Formula  Symmetry  System  observed  Theory  Theoretical largest energy gap near the Fermi level [eV]  Theoretical energy of the lowest unoccupied state relative to the highest occupied state [eV]
GeO2  Ima2  neutral Cu_i, calculated in a cell of 36 atoms  undoped GeO2 (rutile, P42/mnm): band gap = 4.68 eV  hybrid DFT (HSE06)  2.656  0.000